Calculated properties

HSE06+D3(BJ) run on ordered Zr0.5Ti0.5Te2 [P2/m, no. 10], uniaxially strained by -3% along [001] finished: lowest optical phonon at the zone centre (negative if imaginary) = 80.10 cm⁻¹
r²SCAN run on V5Mo [P-3m1], +2.4% biaxial strain in the (0001) plane, other dimensions held finished: lowest optical phonon at the zone centre (negative if imaginary) = 166.8 cm⁻¹
HSE06 run on Ta5Cr [P4/mmm, no. 123] finished: lowest optical phonon at the zone centre (negative if imaginary) = 26.12 cm⁻¹
PBEsol run on ZrFe4Au [F-43m, no. 216], (001) biaxial strain, ε = -0.5% finished: lowest optical phonon at the zone centre (negative if imaginary) = 125.0 cm⁻¹
PET-OMat-S (machine-learned potential) run on HgCu2Bi [Pmmn, no. 59] finished: lowest optical phonon at the zone centre (negative if imaginary) = 13.32 cm⁻¹
PBEsol run on ordered CdS0.5Te0.5 [Pmn2_1, no. 31], at a pressure of 2 GPa finished: lowest optical phonon at the zone centre (negative if imaginary) = 26.70 cm⁻¹
PET-MAD-S 1.6 (machine-learned potential) run on SnGe12Si3 [P3m1], -3% biaxial strain in the (0001) plane finished: lowest optical phonon at the zone centre (negative if imaginary) = 27.23 cm⁻¹
PBEsol run on Ga2Al4PNAs4 [Cm, no. 8], strained +1.5% in shear between [001] and [010] finished: lowest optical phonon at the zone centre (negative if imaginary) = 73.21 cm⁻¹
PET-OMAD-S (machine-learned potential) run on MgRuPdIn [F-43m, no. 216], (111) biaxial strain, ε = -0.8% finished: lowest optical phonon at the zone centre (negative if imaginary) = 153.2 cm⁻¹
PET-MAD-S 1.6+D3(BJ) (machine-learned potential) run on Ba2SrCaSe4 [P2/m, no. 10] finished: lowest optical phonon at the zone centre (negative if imaginary) = 62.00 cm⁻¹, mean lattice thermal conductivity at 300 K = 4.661 W/(m K), mean lattice thermal conductivity at 300 K with a single isotope of each element = 4.741 W/(m K)
PBEsol run on Nb7Pt [I4/mmm] finished: lowest optical phonon at the zone centre (negative if imaginary) = 112.0 cm⁻¹
HSE06 run on TiCuCoAl [F-43m, no. 216], cell parameters taken from TiIrCoAl finished: lowest optical phonon at the zone centre (negative if imaginary) = 172.0 cm⁻¹
PBEsol run on Hf2PdCu2 [I4/mmm] finished: lowest optical phonon at the zone centre (negative if imaginary) = 77.82 cm⁻¹
r²SCAN run on ZnCdHg2Te4 [P-42m, no. 111] finished: lowest optical phonon at the zone centre (negative if imaginary) = 16.14 cm⁻¹, mean lattice thermal conductivity at 300 K = 1.189 W/(m K), lattice thermal conductivity across the c axis at 300 K = 1.307 W/(m K), mean lattice thermal conductivity at 300 K with a single isotope of each element = 1.193 W/(m K)
PBEsol run on LaRhAs [I4_1md, no. 109], (001) biaxial strain, ε = -2.25% finished: lowest optical phonon at the zone centre (negative if imaginary) = 72.35 cm⁻¹
optPBE-vdW run on Zr2Te [P63/mmc], on the lattice of Zr2Se finished: lowest optical phonon at the zone centre (negative if imaginary) = 74.72 cm⁻¹